Calculated properties

amorphous InGaZnO4 of low density (5.24 g/cm³), O atom (bonded to 1 In and 2 Ga at 1.79 to 2.26 Å), defect-free, quenched sample 3 | r2SCAN (remark: such values missed their lab check; a learned potential made the glass) | ¹⁷O quadrupolar coupling constant C_Q: -5.41 MHz | EFG asymmetry parameter η: 0.78